First-principles data

The (010) surface of Hf2Nb3 (Fmmm) (9.8 Å film) was studied in PET-MAD-S 1.6 (machine-learned potential), where its surface energy equals 1.74 J/m².